Simulation summary

We ran r²SCAN on CsHO (Cmc21) ((001) in-plane biaxial strain of +1.5%) and found that its first-shell H bond distance (max.) is 0.971 Å and its strain perpendicular to the (001) plane is -1.522 %.
We ran PBEsol on Zn2PbCs2Se4 (C2/m) (in the Cs2PbZn2S4 lattice) (remark: without LO-TO splitting) and found that its maximum zone-center phonon frequency (no LO-TO splitting) is 247 1/cm.
When Zn2CdMg2O5 (I-4m2) is calculated with LDA, the volume is 12.4 Å³ per atom.
When magnesium metaniobate (P21/c) is calculated with PBEsol (remark: doubtful), the average electron effective mass is 1.82 m0.
We ran HSE06 on InZrSc2 (P4/mmm) ((001) in-plane biaxial strain of -1%) and found that its lowest zone-center optical phonon frequency (negative if imaginary) is 110.5 1/cm.
When WTa (Cmme) is calculated with PBEsol, the D(E) averaged from about 0.2 eV below to about 0.2 eV above E_F is 0.676 states/eV per atom, the ⟨v_F⟩ is 6.011 10⁵ m/s, the modulus of rigidity (Hill average) is 100.8 GPa, the VRH Young's modulus is 268.1 GPa, the Poisson's ratio ν_H in the Hill approximation is 0.329 and the polycrystalline longitudinal elastic wave velocity v_l is 4.653 km/s.
When CuBaAs2 (Cmcm) ((001) in-plane biaxial strain of -1%) is calculated with LDA, the D(E) averaged from about 0.2 eV below to about 0.2 eV above E_F is 0.346 states/eV per atom.
When V4CrFe (P4/mmm) (+2% biaxial strain in the (001) plane) is calculated with HSE06, the volume is 12.3 Å³ per atom.
We ran PBEsol on Pb5SSe2Te2 (R3m) (remark: doubtful) and found that its hole conductivity effective mass (directional harmonic mean) is 0.107 m0.
We ran PBEsol on CuGePTe (R3m) and found that its D(E) averaged from about 0.2 eV below to about 0.2 eV above E_F is 0.326 states/eV per atom, its ⟨v_F⟩ is 4.406 10⁵ m/s, its modulus of rigidity (Hill average) is 14.66 GPa, its VRH Young's modulus is 41.03 GPa, its second-order elastic constant C11 is 80.96 GPa and its second-order elastic constant C12 is 69.84 GPa.
When Sn2Si2CGe3 (Amm2) (at a pressure of 4 GPa) is calculated with HSE06, the theoretical band-gap energy is 0.00 eV.
We ran PBEsol on Ga3N2P (P31m) and found that its lowest zone-center optical phonon frequency (negative if imaginary) is 103.7 1/cm.